First-principles data

Task: estimate the BEEF-vdW on rescaled rev-vdW-DF2 geometries result for interstitially dissolved H in the subsurface region of Ti5Si3(0001) terminated by Si and Ti (H adlayer at 10.4 at./nm² (5 at./cell), most weakly held atom buried at its energetically preferred site no more than 2.15 Å down, rest of the layer still on the surface) (remark: the same calculation in rev-vdW-DF2 missed its lab check on pure metals).
Answer: energy relative to the H adatom -0.39 eV